Simulation summary

[HSE06] SiN1.333 glass, substitutional S on the N site (remark: this method missed its lab check in oxides; a learned potential made the glass; only 2 of 6 sites gave a value): standard deviation over sites of the vertical charge transition level above the VBM, charge +2 to +1 = 0.41 eV, standard deviation over sites of the vertical charge transition level above the VBM, charge -1 to 0 = 1.47 eV
[HSE06] TiO2 glass, holes trapped by the film itself (remark: this method missed its lab check; a learned potential made the glass): standard deviation over sites of the vertical charge transition level above the VBM, charge +1 to 0 = 0.14 eV
[HSE06] Al2HfO5 glass, substitutional Si on the Al site (remark: this method missed its lab check; a learned potential made the glass; only 2 of 6 sites gave a value): standard deviation over sites of the vertical charge transition level above the VBM, charge 0 to -1 = 0.80 eV
[HSE06] Al2O3 glass, Br at an interstitial site (remark: this method missed its lab check; a learned potential made the glass; only 2 of 6 sites gave a value): standard deviation over sites of the vertical charge transition level above the VBM, charge -1 to 0 = 0.01 eV